| Crystal | Space group | Theory | abs. cross section per particle volume (small sphere in water, 400–700 nm) [μm²/μm³] | abs. cross section per particle volume (small sphere in water, 700–1350 nm) [μm²/μm³] |
|---|---|---|---|---|
| Sr2PdAuGa4 | No. 38 | r2SCAN | 22 | 5.7 |
| Er5Ni2Te2 | No. 63 | r2SCAN | 18 | 7.5 |
| Hf4ZnGeC2 | No. 187 | r2SCAN | 18 | 6.5 |
| V2NiGa | No. 71 | r2SCAN | 12 | 5.0 |
| NiIrB | No. 216 | r2SCAN | 19 | 4.0 |
| Y3Pd4Ga2 | No. 12 | r2SCAN | 25 | 4.8 |
| MgRuSn | Fdd2 | r2SCAN | 11 | 3.0 |
| Sc5Rh4Sn | No. 123 | r2SCAN | 18 | 5.2 |
| Ca4AuSnN2 | No. 38 | r2SCAN | 16 | 11 |
| LaRhPdSn2 | No. 11 | r2SCAN | 24 | 7.2 |
| Mn2ZnC | P63/mmc | r2SCAN | 15 | 5.5 |
| Sc4GaTe2Se | No. 10 | r2SCAN | 18 | 8.2 |